Simulation summary

Q: What does r2SCAN+rVV10 give for monoclinic Na2Pb3ThS6 (#12)?
A: The conduction-band effective mass is 0.43 m_e.